Crystal & Case & Theory & Remark & Average Born effective charge of O along the a axis [e] & Average O Born charge Z* parallel to b [e] & Mean O Born charge Z* parallel to the c axis [e] \\
\hline
anatase TiO2 with 2 W for Ti and 1 Ti vacancy in 16 formula units & lowest arrangement found, stress-free, space group C2, the ideal anatase cell's axes a ≤ b & PBEsol on r2SCAN+rVV10 geometries & not checked against measurements & -3.07 & -3.07 & -2.66 \\